First-principles data

Crystal & Theory & Electrons per atom (filled shells, Cu 3d) & Band centre from the valence band top (filled shells, Cu 3d) [eV] & Electrons per atom (filled shells, Fe 3d) & Band centre from the valence band top (filled shells, Fe 3d) [eV] & Electrons per atom (filled shells, S 3p) & Band centre from the valence band top (filled shells, S 3p) [eV] \\
\hline
chalcopyrite CuFeS2 & r2SCAN & 9.7 & -2.03 & 6.2 & -3.93 & 4.9 & -3.83 \\